DFT results

When WTeMo2O12 in P4 (-2.25% biaxial strain in the (100) plane) is calculated with GGA-PBEsol (remark: doubtful), the mh* (harmonic average over directions) is 1.749 m_0.
When Hf3TiO8 in Pm-3m is calculated with PBE+U, the mh* (harmonic average over directions) is 0.732 m_0.
When InScO3 in P3m1 (under biaxial strain of -2.4% in the (11-20) plane) is calculated with r²SCAN (remark: doubtful), the mh* (harmonic average over directions) is 1.259 m_0.
When InAlO3 in P63/mmc (under biaxial strain of +2% in the (10-10) plane) is calculated with r²SCAN (remark: doubtful), the mh* (harmonic average over directions) is 1.505 m_0.
We ran GFN1-xTB (tight binding) on GeSi4C5 in R3m (fixed SnSi4C5 cell) and found that its mh* (harmonic average over directions) is 0.901 m_0.
When SnZnSe2 in P-6m2 is calculated with PW91, the mh* (harmonic average over directions) is 1.099 m_0.
When Ba2SnTiO6 in Amm2 (+1% [001] uniaxial strain) is calculated with GGA-PBE, the mh* (harmonic average over directions) is 1.099 m_0.
We ran GGA-PBE on Ba2BiTaO6 in Pmm2 (remark: doubtful) and found that its mh* (harmonic average over directions) is 1.125 m_0.
When Li8PbO6 in R-3 is calculated with r²SCAN (remark: doubtful), the mh* (harmonic average over directions) is 1.586 m_0.
When Sc3Y2Al3N8 in Cm (-2.4% biaxial strain in the (010) plane) is calculated with GLLB-SC, the mh* (harmonic average over directions) is 0.623 m_0.
When a nanosheet of Sb2Se2Te (uniaxially strained in-plane by +0.75%, normal to a shortest lattice vector) is calculated with r²SCAN (remark: doubtful), the mh* (harmonic average over directions) is 0.667 m_0.
We ran r²SCAN on MgGeO2 in Cm and found that its mh* (harmonic average over directions) is 1.764 m_0.
When BaZnAsF in P4/nmm (on the lattice of BaZnPF) is calculated with GGA-PBE, the mh* (harmonic average over directions) is 0.388 m_0.
When La4LuSc3O12 in P-1 (+4.5% shear, axes [010] and [100]) is calculated with GGA-PBE, the mh* (harmonic average over directions) is 1.162 m_0.
We ran LDA on Ge4SSe2Te in Pm and found that its mh* (harmonic average over directions) is 0.517 m_0.
We ran GGA-PBE on CoGa2O4 in Fd-3m and found that its mh* (harmonic average over directions) is 3.303 m_0 and its highest spin magnetic moment among all atomic sites is 2.538 μB.
When W2SSe3 in P3m1 (under biaxial strain of -2.4% in the (0001) plane) is calculated with GFN1-xTB (tight binding) (remark: doubtful: it relaxed to a cell whose proportions differ from the given one's by over 8%), the mh* (harmonic average over directions) is 1.077 m_0, the elastic strain energy is 14.68 meV atom⁻¹ and the average in-plane stress (tensile positive) is -5.583 GPa.
When AlB3N4 in R3m (under 4.5 GPa) is calculated with PBE+D3, the mh* (harmonic average over directions) is 0.958 m_0.
We ran PBE+D3(BJ) on ScSb3Se4Te2 in R3m (+2% uniaxial strain along [0001], other dimensions held) (remark: doubtful: the gap is so narrow that the bands may be inverted) and found that its mh* (harmonic average over directions) is 0.158 m_0.
When Au2BiScO4 in P-3m1 is calculated with GGA-PBEsol, the mh* (harmonic average over directions) is 1.317 m_0.
We ran LDA on Hf2ZrTiS8 in P-42m (under 7.5 GPa) (remark: doubtful) and found that its mh* (harmonic average over directions) is 0.748 m_0.
We ran GLLB-SC on Ge3Si3N8 in P-6 (+1.5% biaxial strain in the (0001) plane) (remark: doubtful) and found that its mh* (harmonic average over directions) is 3.599 m_0.
When Ga6AlP7 in R3m (+1% [11-20] uniaxial strain) is calculated with GGA-PBE, the mh* (harmonic average over directions) is 0.220 m_0, the elastic strain energy is 0.770 meV atom⁻¹ and the uniaxial tensile stress (negative in compression) is 1.277 GPa.
We ran GGA-PBEsol on GeSiO4 in P21 (+2.25% shear strain between [001] and [010]) (remark: doubtful) and found that its mh* (harmonic average over directions) is 2.724 m_0.